{"compound": "BaPdPtGa2", "space_group": "#129", "method": "DFT-r2SCAN", "quadrupole coupling size (Pd) [MHz]": 157, "highest NQR line (Pd) [MHz]": 47.1}